Simulation summary

PBEsol run on ZrTaRu, (110) film, about 11 Å thick, with Co for the outermost Ru finished: D(E) averaged from about 0.2 eV below to about 0.2 eV above E_F = 0.955 states/eV per atom, near-E_F spin polarization = 0.43 %, largest atomic spin magnetic moment = 0.087 μB
HSE06 run on Sn₂NiAuPd in P3m1, (112̄0) slab, 4.4 Å film finished: D(E) averaged from about 0.2 eV below to about 0.2 eV above E_F = 0.384 states/eV per atom
MS-PBEl run on CaPtGa in P-6m2, (11-20) surface, 8.6 Å film finished: D(E) averaged from about 0.2 eV below to about 0.2 eV above E_F = 0.535 states/eV per atom
HISS run on Mn₃B₂ in P4/mbm, (101) slab, 7.7 Å film finished: D(E) averaged from about 0.2 eV below to about 0.2 eV above E_F = 0.277 states/eV per atom, near-E_F spin polarization = -4.48 %, largest atomic spin magnetic moment = 3.856 μB